With rev-vdW-DF2, we obtain for the band of the antisymmetric Hf-Cl stretch of Cl bonded to Hf (one mode per cell) at the reacting site after the step Ga-O-H* + HfCl4 → Ga-O-HfCl3* + HCl (earlier: GaMe3 binds at O-H and loses Me as CH4, then H2O replaces the grafted group's Me with OH, releasing CH4 (twice)) on α-cristobalite SiO2(101) with a single-silanol density of 4.9 nm⁻² (in-plane cell area of 1.6 nm²) (remark: such values missed their lab check in r2SCAN+rVV10; the product may have lower forms; less sure, as it couples to atoms that were held) an ω_harm of 352 cm^-1.